Calculated properties

CdCl2 (cadmium(II) chloride), neutral V_{Cl} in a sheet, under +0.8% of biaxial strain in its plane, 36-atom cell by PBEsol => height between the outermost atoms 2.989 Å, mean outward shift of the defect site's first shell of neighbours -0.055 Å, largest shift of a host atom 0.151 Å
MgH4ZnO4 (P2/m), sheet, 1 layer by PBE+D3(BJ) => height between the outermost atoms 4.023 Å, lattice constant a 3.180 Å, lattice constant b 5.503 Å
WSSe, neutral V_{Se} (site 3 of 3) in a sheet, 27-atom cell by PBE => height between the outermost atoms 3.423 Å, mean outward shift of the defect site's first shell of neighbours -0.042 Å, largest shift of a host atom 0.113 Å
IrO2 (iridium dioxide), slab model of the (001) surface, about 10 Å thick by PBEsol (remark: doubtful) => height between the outermost atoms 7.883 Å
Ga2TeSe, neutral V_{Ga} (next to 1 Ga and 3 Se) in a sheet, 36-atom cell by PBEsol => height between the outermost atoms 5.088 Å, mean outward shift of the defect site's first shell of neighbours -0.635 Å, largest shift of a host atom 1.745 Å
TaMoS4, Sb_{Mo} in a sheet, 25% Sb by PBEsol => height between the outermost atoms 3.168 Å, mean distance from the doped site to its 6 nearest neighbours 2.610 Å, change in area per atom 3.012 %
InBiPBr, S_{Br} in a sheet, under +2% of biaxial strain in its plane, 11.1% S by PBEsol => height between the outermost atoms 4.880 Å, mean distance from the doped site to its 3 nearest neighbours 2.575 Å, change in area per atom 0.000 %
In2SbI, Se substituting for I in a sheet, 11.1% Se by r²SCAN => height between the outermost atoms 5.722 Å, mean distance from the doped site to its 3 nearest neighbours 2.721 Å, change in area per atom -3.204 %
TiS2, Al substituting for Ti in a sheet, 25% Al by PBEsol => height between the outermost atoms 2.890 Å, mean distance from the doped site to its 6 nearest neighbours 2.402 Å, change in area per atom -0.664 %
Pb3Si2C3, As substituting for Pb (next to 1 C) in a sheet, 16.7% As by PBE => height between the outermost atoms 11.93 Å, mean distance from the doped site to its nearest neighbour 2.060 Å, change in area per atom -0.869 %
WTe2, In substituting for W in a sheet, 8.33% In by PBE => height between the outermost atoms 3.707 Å, mean distance from the doped site to its 6 nearest neighbours 2.960 Å, change in area per atom 3.081 %
Ge2SeTe (P21/m), sheet, 2 layers by rev-vdW-DF2 (remark: doubtful: the cells may differ in a second way, such as a distortion that only some of them made, so their differences needn't come from the stated change) => height between the outermost atoms 20.54 Å, mean spacing of the layers 11.81 Å
Ga2SeS, neutral S_{Se} in a sheet, 48-atom cell by PBE => height between the outermost atoms 3.452 Å, mean outward shift of the defect site's first shell of neighbours 0.013 Å, largest shift of a host atom 0.070 Å
GaTe, neutral Te-on-Ga antisite (site 2 of 3) in a sheet, 36-atom cell by PBEsol => height between the outermost atoms 5.708 Å, mean outward shift of the defect site's first shell of neighbours 0.355 Å, largest shift of a host atom 0.827 Å
SnMgTiTe4, neutral Sn_{Mg} in a sheet, 28-atom cell by PBE => height between the outermost atoms 11.23 Å, mean outward shift of the defect site's first shell of neighbours 0.157 Å, largest shift of a host atom 0.163 Å
InGaO2, Cd_{In} in a sheet, 25% Cd by PBE => height between the outermost atoms 5.300 Å, mean distance from the doped site to its 3 nearest neighbours 2.105 Å, change in area per atom 0.696 %
WS2 (tungsten disulphide), vanadium atom occupying a tungsten lattice site in a sheet, 25% V by PBEsol => height between the outermost atoms 3.122 Å, mean distance from the doped site to its 6 nearest neighbours 2.346 Å, change in area per atom 0.405 %
orthorhombic BAs (boron arsenide) (Fmm2, No. 42), free-standing 2D crystal, 3 layers by rVV10 (remark: doubtful) => height between the outermost atoms 7.818 Å, mean spacing of the layers 3.909 Å
In (indium), slab model of the (001) surface, about 11 Å thick, with Cu for the outermost In by PBEsol (remark: doubtful) => height between the outermost atoms 6.482 Å
WSe2 (tungsten diselenide), Nb_{W} in a sheet, 25% Nb by r²SCAN => height between the outermost atoms 3.325 Å, mean distance from the doped site to its 6 nearest neighbours 2.577 Å, change in area per atom 2.937 %
NiH, (001) film, about 9 Å thick, with Co for the outermost Ni by PBE => height between the outermost atoms 8.024 Å, distance from a replaced site to the nearest atom of the rest of the film 1.796 Å
Sn2PtS3Se3, neutral V_{Se} (site 1 of 3) in a sheet, 27-atom cell by PBE => height between the outermost atoms 3.615 Å, mean outward shift of the defect site's first shell of neighbours 0.110 Å, largest shift of a host atom 0.586 Å
monoclinic VSn2S6 (C2/m, No. 12), free-standing 2D crystal, 2 layers by PBE+D3(BJ) => height between the outermost atoms 8.891 Å, mean spacing of the layers 5.636 Å
trigonal H2NiO2 (P-3m1, No. 164), free-standing 2D crystal, 1 layer by r²SCAN+rVV10 => height between the outermost atoms 3.948 Å, lattice constant a 3.091 Å
GeI2 (germanium diiodide), neutral I_{Ge} in a sheet, 36-atom cell by PBE => height between the outermost atoms 3.769 Å, mean outward shift of the defect site's first shell of neighbours 0.344 Å, largest shift of a host atom 0.353 Å
CaH4CdO4, neutral V_{H} (site 1 of 2) in a sheet, 20-atom cell by PBE => height between the outermost atoms 4.221 Å, mean outward shift of the defect site's first shell of neighbours 0.083 Å, largest shift of a host atom 0.179 Å
TiZrPTe2, neutral Te_{P} (next to 4 Ti and 2 Zr) in a sheet, 20-atom cell by PBE => height between the outermost atoms 6.864 Å, mean outward shift of the defect site's first shell of neighbours 0.219 Å, largest shift of a host atom 0.229 Å
NbMoS4, Bi_{Mo} in a sheet, under -1% of biaxial strain in its plane, 25% Bi by PBE => height between the outermost atoms 3.309 Å, mean distance from the doped site to its 6 nearest neighbours 2.704 Å, change in area per atom 0.000 %
BiSb3Se2Te4, neutral V_{Se} (next to 2 Bi and 4 Sb) in a sheet, 20-atom cell by PBEsol => height between the outermost atoms 6.998 Å, mean outward shift of the defect site's first shell of neighbours -0.131 Å, largest shift of a host atom 0.222 Å
LaBiI6, neutral La_{Bi} in a sheet, 32-atom cell by PBE => height between the outermost atoms 3.746 Å, mean outward shift of the defect site's first shell of neighbours 0.064 Å, largest shift of a host atom 0.135 Å
ZnIn2S4, neutral Zn vacancy in a sheet, 28-atom cell by PBE => height between the outermost atoms 9.784 Å, mean outward shift of the defect site's first shell of neighbours 0.138 Å, largest shift of a host atom 0.303 Å
Sb2Se3 (antimony triselenide), neutral Sb_{Se} (3-fold site) in a sheet, 35-atom cell by PBEsol => height between the outermost atoms 7.228 Å, mean outward shift of the defect site's first shell of neighbours -0.080 Å, largest shift of a host atom 0.097 Å